Simulation summary

With DFT-PBE, we obtain for W substituting for Ta in tetragonal Ti2TaAl5 [P4/mmm] (site fraction 1/4) an electronic DOS in a window of about ±0.4 eV centered on the Fermi energy of 0.505 states/eV per atom.
With DFT-PBEsol, we obtain for orthorhombic Ti3C2N [Immm] a mean nearest-neighbour (NN) distance of carbon for a coordination number of 6 of 2.132 angstrom.
With vdW-DF, we obtain for MoAlB MAB phase an electronic DOS in a window of about ±0.2 eV centered on the Fermi energy of 0.227 states/eV per atom.
Calculations on a neutral Ni-on-Na antisite (site 2 of 2) in monoclinic Na2NiTiO4 [P2/m] (supercell of 32 atoms) with DFT-PBE yield a M_tot per cell of 9.003 μ_B.